Formula, System, Theory, Remark, Result
a free-standing (211) film of 4 cation layers cut from antipolar orthorhombic (Pbca) ZrO2, "indexed on a 10.1 × 5.3 × 5.1 Å cell, bare", r2SCAN+rVV10, not checked against measurements, "surface energy (mean of both faces) 1.48 J/m^2; energy difference E − Em (m: bulk monoclinic P21/c phase) 547.8 meV per cation; bulk energy difference ΔE, parent phase minus monoclinic (P21/c) phase 21.0 meV per cation; unsigned vacuum potential jump ΔV_vac between opposite faces 0.00 eV"
vacuum-separated HfO2 (100) slab containing 6 cation layers and constructed from the monoclinic structure (space group P21/c), "clean surface, 1×2 supercell", PBEsol on r2SCAN+rVV10 geometries, not checked against measurements, surface energy (mean of both faces) 1.81 J/m^2; energy difference E − Em (m: bulk monoclinic P21/c phase) 513.6 meV per cation; unsigned vacuum potential jump ΔV_vac between opposite faces 0.00 eV
vacuum-separated Hf0.5Zr0.5O2 (011) slab containing 3 cation layers and constructed from the monoclinic structure (space group P21/c), "Hf and Zr alternating from plane to plane, clean and uncapped", one-shot HSE06 on r2SCAN+rVV10 orbitals and geometries, not checked against measurements, surface energy (mean of both faces) 1.62 J/m^2; energy difference E − Em (m: bulk monoclinic P21/c phase) 1264.2 meV per cation